Computed values

HSE gives an O vacancy with one H 2.5 Å away (charge 0; as H on metal; the missing O was bonded to 3 In; the metals nearest to the vacant site are In at 2.1 Å, In at 2.1 Å, In at 2.2 Å, Zn at 2.9 Å and Ga at 3.5 Å) in amorphous phase of InGaZnO4 (3 K/ps quench) (remark: not checked against measurements; a learned potential made the glass; it may ionize in a larger cell) an energy relative to the mean of the two neighbouring charge states (positive if this form is never stable) of 0.74 eV.
HSE gives an O vacancy holding one H (charge 0; as H on metal; the missing O was bonded to 2 In and 1 Ga; nearest metals Ga at 1.9 Å, In at 2.0 Å, In at 2.3 Å, Ga at 3.3 Å and Zn at 3.4 Å) in amorphous oxide with a metal composition of In:Ga:Zn = 3:2:1 (remark: not checked against measurements; a learned potential made the glass; it may ionize in a larger cell) an energy relative to the mean of the two neighbouring charge states (positive if this form is never stable) of 1.46 eV.
HSE gives an O vacancy with one H 2.4 Å away (charge 0; as H on metal; the missing O was bonded to 1 In and 2 Ga; the metals nearest to the vacant site are In at 1.8 Å, In at 2.4 Å, Ga at 2.6 Å, Zn at 3.0 Å and Ga at 3.5 Å) in amorphous oxide with a metal composition of In:Ga:Zn = 2:1:1 (remark: not checked against measurements; a learned potential made the glass) an energy relative to the mean of the two neighbouring charge states (positive if this form is never stable) of 1.95 eV.
HSE gives an O vacancy holding one H (charge 0; as H on metal; the missing O was bonded to 2 In and 2 Zn; nearest metals Zn at 1.9 Å, In at 2.0 Å, In at 2.0 Å, Zn at 2.3 Å and Zn at 3.1 Å) in amorphous oxide with a metal composition of In:Ga:Zn = 5:1:6 (remark: not checked against measurements; a learned potential made the glass; it may ionize in a larger cell) an energy relative to the mean of the two neighbouring charge states (positive if this form is never stable) of 0.79 eV.